r2SCAN+D3(BJ) gives InGa5Te3Se3 (#8) (uniaxial strain ε = -1% along [010]) a calculated VBM–CBM gap of 1.42 eV.
HSE06 predicts that Ga3P2Bi (P3m1) (on the lattice of Ga3P2Sb) has a calculated VBM–CBM gap of 0.00 eV.
mBJ predicts that MgSO4 (magnesium sulfate) (#82) has a calculated VBM–CBM gap of 10.30 eV.
PBEsol predicts that Pb4CdSTe4 (#166) has a calculated VBM–CBM gap of 0.39 eV.